[LC-ωPBE-D3(BJ)/SMD//B3LYP-D4] aqueous-phase scission of the silicon–oxygen bond in Si(OH)₃-OSi(OH)₃ (a molecular model for SiO₂) by H₂SO₄, explicit solvation by 3 extra waters, 1 molar etchant in preassociated form, associative channel (remark: this method missed its lab check): free energy of the pre-reaction complex with respect to the isolated reactants at 25 °C = 10.8 kJ/mol, Gibbs free energy of the first transition state (Si-O bond formation and H transfer) relative to the separated reactants at 25 °C = 60.9 kJ/mol, Gibbs energy change from the separated reactants to the first intermediate (adduct) at 25 °C = 54.6 kJ/mol, Gibbs free energy of the second transition state (H transfer) relative to the separated reactants at 25 °C = 62.5 kJ/mol, Gibbs energy ΔG of the 2nd intermediate (addition complex) relative to the infinitely separated reactants at 25 °C = 58.1 kJ/mol, Gibbs free energy of the product complex relative to the separated reactants at 25 °C = 32.0 kJ/mol